Q: What does ωB97X-D3(BJ) give for gaseous Nb(tBu)F4⁻ (doublet, anion of: (tert-butyl)tetrafluoroniobium)?
A: The Nb-C distance (center to ligand) is 2.188 Å, the shortest Nb-F distance (center to ligand) is 1.905 Å, the longest Nb-F distance (center to ligand) is 1.994 Å, the smallest C-Nb-F angle is 90 degrees, the largest C-Nb-F angle is 111 degrees and the smallest F-Nb-F angle is 89 degrees.